formula & case & method & result \\
\hline
second intermediate in the aqueous cleavage of the Si-Si bond of SiH2(OH)-Si(GeH3)3 (a cluster model of SiGe) by HF & 3 further explicit waters, etchant at 1 mol/L, associative path; at this point: with the bond broken and a new group on the center & B3LYP-D4/C-PCM & length of the Si–Si bond to the leaving group 4.136 Å; new Si–F bond length 1.635 Å; angle between the newly bound group and the leaving group at the reaction center 94 degrees \\
WO$_{2}$Cl$_{2}$ + Si$_{2}$H$_{6}$ → WO(SiH$_{3}$O)(SiH$_{3}$)Cl$_{2}$ (addition, gas phase) & - & ωB97X-D3(BJ) & distance between the formerly bonded Si atoms in the product 3.61 Å; Si–Si Mayer bond order in the product (cleaved bond) 0.00; newly formed W–Si bond distance in the product 2.56 Å; product Mayer bond order for the newly created W–Si bond 0.92; newly formed Si–O bond distance in the product 1.67 Å; product Mayer bond order for the newly created Si–O bond 0.95 \\
first transition state in the aqueous cleavage of the Si-Si bond of Si(SiH3)(OH)2-SiH3 (a cluster model of silicon) by water & 3 further explicit waters, in pure water, direct path with no adduct; at this point: Si-O forms, Si-Si breaks and H transfer & B3LYP-D4/C-PCM & length of the Si–Si bond to the leaving group 3.136 Å; magnitude of the imaginary wavenumber 77 cm^-1; r(Si–O, forming) 1.709 Å; ∠(forming bond, bond to LG) 177 degrees \\
second transition state in the aqueous cleavage of the Si-Si bond of Si(OH)3-SiH3 (a cluster model of silicon) by water & 3 further explicit waters, in pure water, associative path; at this point: Si-Si breaks and H transfer & B3LYP-D4/C-PCM & length of the Si–Si bond to the leaving group 3.122 Å; magnitude of the imaginary wavenumber 132 cm^-1 \\